First-principles data

MnFe3PtNi3 (P4mm), (110) surface, 5.5 Å film / WC / workfunction: 4.5 eV
body-centered cubic vanadium metal, (10-11)-oriented surface, 10.2-Å-thick slab / LDA / workfunction: 5.2 eV; vs expt.: V (bcc, Im-3m): work function 4.3 eV (photoelectric emission)